compound & system & method & remark & core-level In 3d binding-energy shift (relative to its element's mean in the defect-free film) [eV] \\
\hline
a-InZnO (In:Zn = 2:1) & In atom (neighbours O at 2.08, 2.14, 2.20, 2.28 and 2.30 Å; H at 1.91 Å; nearest metal Zn at 2.99 Å; 1.91 Å from the defect) at interstitial H (charge -1; as H on metal; nearest metals In at 1.9 Å, In at 2.0 Å, Zn at 2.9 Å, In at 3.1 Å and In at 3.1 Å) & r2SCAN ΔSCF & not checked against measurements; a learned potential made the glass; usually not the lowest form at this charge; without the cell's charged background, about 0.2 eV higher per unit of positive charge & -0.14 \\